Simulation summary

When the (0 1 0) surface of orthorhombic Ti2NbCN2 (Imm2, orthorhombic) (6.4 Å slab) is calculated with r²SCAN, the surface energy is 1.56 J/m².
Experimentally, ZrO2 (monoclinic, P21/c) has a mean surface energy of 3.4 J/m² (surface enthalpy, anhydrous surface, averaged over facets, calorimetry on nanoparticles). We ran rigid-ion Morse (force field) on the (010) surface of monoclinic ZrO2 (P21/c) (10.4 Å film) (remark: doubtful: the cell's symmetry or starting geometry may have kept it from a lower structure) and found that its surface energy is 3.88 J/m².
When the (010) surface of Na3ScCl6 (P21/c) (7.2 Å film) is calculated with RPBE (remark: doubtful: it includes the strain energy of another functional's geometry), the surface energy is 0.20 J/m².
When the (0 0 1) surface of K2NiF4-type Ba2PbO4 (19.9 Å slab) is calculated with optB88-vdW (remark: doubtful: it includes the strain energy of another functional's geometry), the surface energy is 0.83 J/m².
When the (11-20) surface of hexagonal NiFe (P-6m2, hexagonal) (8.6 Å slab) is calculated with r2SCAN+rVV10 (remark: doubtful: it includes the strain energy of another functional's geometry), the surface energy is 2.48 J/m².
When the (1 0 0) surface of monoclinic ordered W0.5Mo0.5Si2 (C2/m, monoclinic) (12.2 Å slab) is calculated with PBE, the surface energy is 2.31 J/m².
We ran BLYP on the (0 0 1) surface of tetragonal Ru2Al3 (I4/mmm, tetragonal) (21.4 Å slab) and found that its surface energy is 0.83 J/m².
When the (010) surface of CoNiRu (Imm2) (8.8 Å film) is calculated with RPBE (remark: doubtful: it includes the strain energy of another functional's geometry), the surface energy is 2.46 J/m².
We ran PET-OMAD-S (machine-learned potential) on the (001) surface of rock-salt AgCl (Fm-3m) (10.9 Å film) and found that its surface energy is 0.18 J/m².
When the (11-20) surface of rhombohedral Lu2PBi (R-3m, rhombohedral) (4.0 Å slab) is calculated with MACE-MPA-0 (machine-learned potential), the surface energy is 0.92 J/m².
We ran MACE-MPA-0 (machine-learned potential) on the (11-20) surface of hexagonal ordered Ta0.5Nb0.5C (P-6m2, hexagonal) (9.2 Å slab) and found that its surface energy is 2.21 J/m².
When the (100) surface of W2MoSi6 (C2/m) (5.9 Å film) is calculated with PBE (remark: doubtful: it includes the strain energy of another functional's geometry), the surface energy is 2.43 J/m².
We ran PBE on the (100) surface of GaAl2Sb2As (Imm2) (10.7 Å film) and found that its surface energy is 0.53 J/m².
We ran LDA on the (1 1 0) surface of tetragonal Fe2CoNi (P4/mmm, tetragonal) (4.1 Å slab) (remark: doubtful: it includes the strain energy of another functional's geometry) and found that its surface energy is 2.44 J/m².
We ran PBE+D3 on the (111) surface of Mg3P2 (Pn-3m) (13.9 Å film) (remark: doubtful: it includes the strain energy of another functional's geometry) and found that its surface energy is 0.61 J/m².
When the (1 1 0) surface of zinc-blende HgTe (9.3 Å slab) is calculated with SevenNet-l3i5 (machine-learned potential), the surface energy is 0.08 J/m².
When the (11-20) surface of hexagonal CaCuP (P6_3/mmc, hexagonal) (4.0 Å slab) is calculated with r²SCAN (remark: doubtful: it includes the strain energy of another functional's geometry), the surface energy is 1.18 J/m².
We ran PBE on the (11-20) surface of rhombohedral ordered InP0.5Sb0.5 (R3m, rhombohedral) (8.9 Å slab) and found that its surface energy is 0.35 J/m².
When the (0 1 0) surface of orthorhombic K2NaAlAs2 (Ibam, orthorhombic) (15.1 Å slab) is calculated with r²SCAN (remark: doubtful: it includes the strain energy of another functional's geometry), the surface energy is 0.19 J/m².
We ran PBEsol on the (0 0 1) surface of tetragonal WSi2 (I4/mmm, tetragonal) (3.9 Å slab) and found that its surface energy is 2.68 J/m².
When the (111) surface of CaSr3 (Pm-3m) (10.2 Å film) is calculated with PW91, the surface energy is 0.50 J/m².
We ran PBE on the (010) surface of TaW2 (Fmmm) (11.5 Å film) and found that its surface energy is 2.99 J/m².
When the (11-20) surface of hexagonal antiperovskite NaBa3N (16.7 Å slab) is calculated with PET-OMat-S (machine-learned potential), the surface energy is 0.10 J/m².
When the (11-20) surface of rhombohedral ScAlO3 (R3c, rhombohedral) (7.7 Å slab) is calculated with PBEsol (remark: doubtful: it includes the strain energy of another functional's geometry), the surface energy is 1.81 J/m².
We ran LDA on the (0 1 0) surface of orthorhombic TiSi (Cmmm, orthorhombic) (10.3 Å slab) (remark: doubtful: it includes the strain energy of another functional's geometry) and found that its surface energy is 1.54 J/m².
When the (1 1 0) surface of CdTe (11.5 Å slab) is calculated with PBE (remark: doubtful: it includes the strain energy of another functional's geometry), the surface energy is 0.19 J/m².
When the (1 1 0) surface of tetragonal Au3CuIn2 (P4mm, tetragonal) (5.0 Å slab) is calculated with PBEsol, the surface energy is 0.61 J/m².
We ran LDA on the (001) surface of galena (PbS) (Fm-3m) (9.0 Å film) (remark: doubtful: it includes the strain energy of another functional's geometry) and found that its surface energy is 0.38 J/m².
We ran SevenNet-l3i5 (machine-learned potential) on the (1 0 0) surface of tetragonal Li3PS2Se2 (P-42_1m, tetragonal) (6.2 Å slab) and found that its surface energy is 0.17 J/m².
When the (1 1 0) surface of tetragonal HfWTe8 (P422, tetragonal) (9.3 Å slab) is calculated with PET-OMat-S (machine-learned potential), the surface energy is 0.06 J/m².
When the (11-20) surface of InGaS3 (R3c) (6.4 Å film) is calculated with PET-OMAD-S (machine-learned potential), the surface energy is 0.37 J/m².
We ran PBEsol on the (11-20) surface of trigonal Ga3PAs2 (P3m1, trigonal) (3.9 Å slab) and found that its surface energy is 0.59 J/m².